First-principles data

compound; symmetry; functional; result
CaPdPt2O6; Cmmm, orthorhombic; DFT (r2SCAN); "per-axis rms displacement of Ca atoms from equilibrium at 0 K 0.047 Å; per-axis rms displacement of Pd atoms from equilibrium at 0 K 0.031 Å; per-axis rms displacement of Pt atoms from equilibrium at 0 K 0.024 Å; per-axis rms displacement of O atoms from equilibrium at 0 K 0.049 Å"
PbZr3O8; I-42m, tetragonal; DFT (r2SCAN); "per-axis rms displacement of Pb atoms from equilibrium at 0 K 0.030 Å; per-axis rms displacement of Zr atoms from equilibrium at 0 K 0.034 Å; per-axis rms displacement of O atoms from equilibrium at 0 K 0.058 Å"
CuSc5Se8; F-43m, cubic; DFT (r2SCAN); "per-axis rms displacement of Cu atoms from equilibrium at 0 K 0.053 Å; per-axis rms displacement of Sc atoms from equilibrium at 0 K 0.049 Å; per-axis rms displacement of Se atoms from equilibrium at 0 K 0.044 Å"
RbScHBP2O9; P-1; DFT (r2SCAN); "per-axis rms displacement of Rb atoms from equilibrium at 0 K 0.049 Å; per-axis rms displacement of Sc atoms from equilibrium at 0 K 0.041 Å; per-axis rms displacement of H atoms from equilibrium at 0 K 0.157 Å; per-axis rms displacement of B atoms from equilibrium at 0 K 0.052 Å; per-axis rms displacement of P atoms from equilibrium at 0 K 0.040 Å; per-axis rms displacement of O atoms from equilibrium at 0 K 0.059 Å"
Ba3Zn2P4; C2/m, monoclinic; r²SCAN+rVV10; "per-axis rms displacement of Ba atoms from equilibrium at 0 K 0.039 Å; per-axis rms displacement of Zn atoms from equilibrium at 0 K 0.047 Å; per-axis rms displacement of P atoms from equilibrium at 0 K 0.054 Å"
Mg6CoO8; Fm-3m, cubic; r²SCAN+U; "per-axis rms displacement of Mg atoms from equilibrium at 0 K 0.047 Å; per-axis rms displacement of Co atoms from equilibrium at 0 K 0.032 Å; per-axis rms displacement of O atoms from equilibrium at 0 K 0.050 Å"
ErCuS2; Pnma, orthorhombic; DFT (r2SCAN); "per-axis rms displacement of Er atoms from equilibrium at 0 K 0.035 Å; per-axis rms displacement of Cu atoms from equilibrium at 0 K 0.055 Å; per-axis rms displacement of S atoms from equilibrium at 0 K 0.050 Å"
Zn2GeSiP4; I-4, tetragonal; DFT (r2SCAN); "per-axis rms displacement of Zn atoms from equilibrium at 0 K 0.045 Å; per-axis rms displacement of Ge atoms from equilibrium at 0 K 0.039 Å; per-axis rms displacement of Si atoms from equilibrium at 0 K 0.047 Å; per-axis rms displacement of P atoms from equilibrium at 0 K 0.047 Å"
Zr5CSb3; P6_3/mcm, hexagonal; DFT (r2SCAN); "per-axis rms displacement of Zr atoms from equilibrium at 0 K 0.036 Å; per-axis rms displacement of C atoms from equilibrium at 0 K 0.058 Å; per-axis rms displacement of Sb atoms from equilibrium at 0 K 0.034 Å"
lithium indium tungstate; C2/c, monoclinic; DFT (r2SCAN); "per-axis rms displacement of Li atoms from equilibrium at 0 K 0.097 Å; per-axis rms displacement of In atoms from equilibrium at 0 K 0.034 Å; per-axis rms displacement of W atoms from equilibrium at 0 K 0.028 Å; per-axis rms displacement of O atoms from equilibrium at 0 K 0.055 Å"
MnPd2O6; P-31m; r²SCAN+rVV10; "per-axis rms displacement of Mn atoms from equilibrium at 0 K 0.036 Å; per-axis rms displacement of Pd atoms from equilibrium at 0 K 0.030 Å; per-axis rms displacement of O atoms from equilibrium at 0 K 0.051 Å"
wurtz-stannite Li2CdSiS4; -; DFT (r2SCAN); "per-axis rms displacement of Li atoms from equilibrium at 0 K 0.092 Å; per-axis rms displacement of Cd atoms from equilibrium at 0 K 0.047 Å; per-axis rms displacement of Si atoms from equilibrium at 0 K 0.049 Å; per-axis rms displacement of S atoms from equilibrium at 0 K 0.055 Å"
BaAl2Ti2O8; P-3, trigonal; DFT (r2SCAN); "per-axis rms displacement of Ba atoms from equilibrium at 0 K 0.042 Å; per-axis rms displacement of Al atoms from equilibrium at 0 K 0.046 Å; per-axis rms displacement of Ti atoms from equilibrium at 0 K 0.041 Å; per-axis rms displacement of O atoms from equilibrium at 0 K 0.064 Å"
SrGeIrO6; P-31c, trigonal; DFT (r2SCAN); "per-axis rms displacement of Sr atoms from equilibrium at 0 K 0.041 Å; per-axis rms displacement of Ge atoms from equilibrium at 0 K 0.036 Å; per-axis rms displacement of Ir atoms from equilibrium at 0 K 0.027 Å; per-axis rms displacement of O atoms from equilibrium at 0 K 0.055 Å"
12R-Ba4CeMn3O12; -; r²SCAN+U; "per-axis rms displacement of Ba atoms from equilibrium at 0 K 0.038 Å; per-axis rms displacement of Ce atoms from equilibrium at 0 K 0.029 Å; per-axis rms displacement of Mn atoms from equilibrium at 0 K 0.035 Å; per-axis rms displacement of O atoms from equilibrium at 0 K 0.060 Å"
Li2MgBr4; Cmmm, orthorhombic; DFT (r2SCAN); "per-axis rms displacement of Li atoms from equilibrium at 0 K 0.114 Å; per-axis rms displacement of Mg atoms from equilibrium at 0 K 0.063 Å; per-axis rms displacement of Br atoms from equilibrium at 0 K 0.050 Å"
lutetium(III) sulfide; R-3c, rhombohedral; DFT (r2SCAN); "per-axis rms displacement of Lu atoms from equilibrium at 0 K 0.034 Å; per-axis rms displacement of S atoms from equilibrium at 0 K 0.051 Å"
MnGaIrO6; C2/c, monoclinic; r²SCAN+U; "per-axis rms displacement of Mn atoms from equilibrium at 0 K 0.039 Å; per-axis rms displacement of Ga atoms from equilibrium at 0 K 0.037 Å; per-axis rms displacement of Ir atoms from equilibrium at 0 K 0.025 Å; per-axis rms displacement of O atoms from equilibrium at 0 K 0.052 Å"
CaAuBi; F-43m; r²SCAN+rVV10; "per-axis rms displacement of Ca atoms from equilibrium at 0 K 0.052 Å; per-axis rms displacement of Au atoms from equilibrium at 0 K 0.038 Å; per-axis rms displacement of Bi atoms from equilibrium at 0 K 0.033 Å"
Ca2MnZrO6; P21/c; r²SCAN+U; "per-axis rms displacement of Ca atoms from equilibrium at 0 K 0.048 Å; per-axis rms displacement of Mn atoms from equilibrium at 0 K 0.033 Å; per-axis rms displacement of Zr atoms from equilibrium at 0 K 0.032 Å; per-axis rms displacement of O atoms from equilibrium at 0 K 0.056 Å"
Mg2NbN3; C2/c, monoclinic; DFT (r2SCAN); "per-axis rms displacement of Mg atoms from equilibrium at 0 K 0.050 Å; per-axis rms displacement of Nb atoms from equilibrium at 0 K 0.032 Å; per-axis rms displacement of N atoms from equilibrium at 0 K 0.052 Å"
Ba3Ir2O9; R-3c, rhombohedral; DFT (r2SCAN); "per-axis rms displacement of Ba atoms from equilibrium at 0 K 0.039 Å; per-axis rms displacement of Ir atoms from equilibrium at 0 K 0.029 Å; per-axis rms displacement of O atoms from equilibrium at 0 K 0.059 Å"
Zr2N2Se; P6_3/mmc, hexagonal; DFT (r2SCAN); "per-axis rms displacement of Zr atoms from equilibrium at 0 K 0.033 Å; per-axis rms displacement of N atoms from equilibrium at 0 K 0.052 Å; per-axis rms displacement of Se atoms from equilibrium at 0 K 0.038 Å"
Mg2ZnTeO6; R3, rhombohedral; DFT (r2SCAN); "per-axis rms displacement of Mg atoms from equilibrium at 0 K 0.049 Å; per-axis rms displacement of Zn atoms from equilibrium at 0 K 0.043 Å; per-axis rms displacement of Te atoms from equilibrium at 0 K 0.028 Å; per-axis rms displacement of O atoms from equilibrium at 0 K 0.053 Å"